Calculated properties

At the r2SCAN meta-GGA level, the (110) face of Y$_{4}$C$_{2}$F [No. 74] shows an electron work function of 2.5 eV. At the Boltzmann equation in r2SCAN level, defect chalcopyrite HgAl$_{2}$Te$_{4}$ shows an off-diagonal fraction κ$_{OD}$/κ$_{L}$ at 300 K (BTE, r2SCAN) of 2.40 %, a highest-to-lowest directional ratio of lattice thermal conductivity κ$_{l}$ at 300 K obtained by solving the BTE with r2SCAN force constants of 1.03, a lattice thermal conductivity along the least conductive direction at 300 K (BTE, r2SCAN) of 1.81 W/(m·K), an average phonon linewidth-to-frequency ratio at 300 K from the Boltzmann transport equation with r2SCAN of 1.42 % and an avg. lattice thermal conductivity (LTC) at 300 K with the r2SCAN meta-GGA of 1.9 W/(m·K).